Si dangling bond (backed by two Si and one Ge) with added H near the interface of HfO2/SiO2 on Si0.75Ge0.25(001) strained to Si, interface 1 (upper (001) face of Si0.75Ge0.25 under SiO2), 0.5 Å into Si0.75Ge0.25 / r2SCAN (remark: one site in one model; a lower structure may be missing; the same calculation in HSE06 missed its lab check) / binding energy (positive if bound) relative to interstitial H 6.6 Å into the Si0.75Ge0.25 (Fermi level at the VBM of Si0.75Ge0.25) 2.38 eV / binding energy (positive if bound) relative to interstitial H 6.6 Å into the Si0.75Ge0.25 (Fermi level at mid-gap of Si0.75Ge0.25) 2.66 eV / binding energy (positive if bound) relative to interstitial H 6.6 Å into the Si0.75Ge0.25 (Fermi level at the CBM of Si0.75Ge0.25) 2.17 eV